Simulation summary

HSE06 hybrid DFT predicts that orthorhombic TaAg2 in Cmcm has a density of states within about 0.2 eV of the Fermi level of 0.401 states/eV per atom.